{"formula": "Si(111), with one OH on each top Si atom", "case": "ordered monolayer of the aminosilane C14H16F17NSi (O-H* + R-SiMe2(NMe2) → O-SiMe2R* + HNMe2, R = 1H,1H,2H,2H-perfluorodecyl)", "xc": "rev-vdW-DF2", "remark": "this kind of calculation missed its lab check", "packing density with the lowest energy per molecule (out of 2.23, 2.61 and 3.13) [molecules/nm²]": 2.23}
{"formula": "bare rutile SnO2(110)", "case": "ordered monolayer of the phosphonic acid C11H25O4P (R-PO(OH)2 → RPO3H* + H*, R = 11-hydroxyundecyl, H* on a surface anion)", "xc": "r2SCAN+rVV10 on rev-vdW-DF2 geometries", "remark": "this kind of calculation missed its lab check; sensitive to the slab's thickness; at one density or more, not every molecule is bonded to the surface; at one density or more, a proton has passed between the heads, so the equation gives their average form; at one density or more, protons moved, so the layer isn't quite the equation's product", "packing density with the lowest energy per molecule (out of 2.33, 3.11 and 4.66) [molecules/nm²]": 2.33}
{"formula": "bare Ru(0001)", "case": "ordered monolayer of the carboxylic acid C12H25NO2 (R-COOH → RCOO* + ½ H2, R = 11-aminoundecyl)", "xc": "BEEF-vdW on rev-vdW-DF2 geometries", "remark": "this kind of calculation missed its lab check", "packing density with the lowest energy per molecule (out of 3.97, 4.54 and 5.29) [molecules/nm²]": 5.29}
{"formula": "bare monoclinic HfO2(001)", "case": "ordered monolayer of the carboxylic acid C13H23F3O2 (R-COOH → RCOO* + H*, R = 12,12,12-trifluorododecyl, H* on a surface anion)", "xc": "r2SCAN+rVV10 on rev-vdW-DF2 geometries", "remark": "this kind of calculation missed its lab check; at one density or more, includes a rearrangement of the surface", "packing density with the lowest energy per molecule (out of 2.53 and 3.79) [molecules/nm²]": 2.53}